{"compound": "P6₃mc phase of AlN with 1.39% of its aluminum atoms replaced by carbon (6.7×10²⁰ cm⁻³)", "system": "neutral-dopant supercell, cell held at the pristine r2SCAN lattice, mirror-only site symmetry, spin-orbit coupling omitted", "method": "r²SCAN", "remark": "not checked against measurements; another form is close in energy, and other methods may prefer it", "theoretical majority-channel C p gap-level centroid, E − E_VBM [eV]": 2.63, "theoretical bottom of the majority-spin C p level in the gap above the valence band edge [eV]": 2.61, "theoretical upper band edge of the in-gap C p level (majority spin) above the VB edge [eV]": 2.64, "filling fraction of the majority-spin C p impurity level within the gap [%]": 100, "share on C of the majority-spin C p level in the gap [%]": 50}